{"compound": "dolomite-type BaSn(BO3)2", "method": "HSE06", "net magnetization [Bohr magnetons per atom]": 0.00}
{"compound": "MgMoAl2B8", "space_group": "P6/mmm", "method": "anisotropic Eliashberg theory in r²SCAN", "Tc within anisotropic Migdal-Eliashberg theory at the r2SCAN level [K]": 4.0}
{"compound": "La3GaO6", "space_group": "R-3", "system": "(11-23) surface", "method": "PBEsol", "surface energy [J/m2]": 0.80}
{"compound": "Cu2Ta4O11", "space_group": "P21/c", "method": "r²SCAN+U", "calculated lowest direct bandgap [eV]": 2.15}